DFT results

crystal  symmetry  system  theory  result
rhombohedral lanthanum gallate(11-20) surface  -  slab thickness = 5.6 Å  DFT-PBE  surface energy 0.78 J/m2
cubic barium stannate  Pm-3m, #221  lanthanum-on-barium substitution (La_Ba), 1/8 substitution  DFT-PBEsol  lattice constant a 4.147 Å; mean distance from the doped site to its 12 nearest neighbours 2.814 Å; change in volume per atom 0.896 %
Ta2Co(101) surface  I4/mcm, #140  slab thickness = 7.7 Å  DFT-r2SCAN  density of states within about 0.2 eV of the Fermi level 1.057 states/eV per atom
TaWMo  -  (100)-oriented film, ~8 Å thick, indexed on the ordered crystal's axes, outermost Mo replaced by Re  WC  work function 4.23 eV